DFT results

* TaMn4Ru (F-43m): PET-OMat-S (machine-learned potential) atomic volume 12.4 A^3/atom